Simulation summary

reaction Ir(MeCp)(chd)* → Ir(MeCp)* + chd* on Ir(211) precovered with 1.6 (MeCp) per nm², 1.82 nm² cell, chd: 1,3-cyclohexadiene by rev-vdW-DF2 => TS Ir···C distance (bond cleavage) 2.95 angstrom, magnitude of the imaginary frequency at the transition state in the rigid-slab approximation 64 cm⁻¹, net Bader charge of the adsorbate at the transition state -0.38 e, change in forward activation energy on including zero-point energy -0.06 eV